free-standing HfO$_{2}$ slab (parent phase: polar orthorhombic Pca21, orientation: (101), cation layers: 8), P$_{s}$ along c, 1 × (OH⁻ on the + face, H⁺ on the − face) adsorbed per cell of area 36 Å² / HSE06 on r2SCAN+rVV10 geometries (remark: not checked against measurements; sensitive to the arrangement of H; the k-mesh can miss a band edge) / ionization energy I at the face with positive polarization charge 7.00 eV / ionisation energy I of the surface with negative bound charge 6.72 eV / electron affinity (EA) on the face with positive polarisation charge 1.72 eV / electron affinity χ of the negatively poled surface 1.43 eV / calculated band-gap energy (counting any surface states) 5.3 eV